Simulation summary

orthorhombic barium iron molybdate (Ba2FeMoO6) (Immm) by r2SCAN+U → field gradient Vzz (Mo) -1.75 ×10²¹ V/m², field gradient's asymmetry (Mo) 0.64, quadrupole coupling size (Mo) 0.930 MHz, highest NQR line (Mo) 0.261 MHz
orthorhombic Fr2MgSn (Cmcm) by DFT (r2SCAN) → energy above hull 1 meV/atom, density 4.88 g/cm³, formation energy with spin-orbit coupling -0.206 eV/atom